First-principles data

According to HISS, an O vacancy with added NH near the a-HfO2/a-In2O3 interface (0.6 Å from interface 1 on the amorphous In2O3 side) (remark: one site in one model; the glass itself may hold the carrier; the passivant doesn't stay bonded at the defect; includes a wider rearrangement of the stack; the same calculation in HSE06 missed its lab check) has a (+4/+2) charge transition level above the a-In2O3 VBM of 2.08 eV.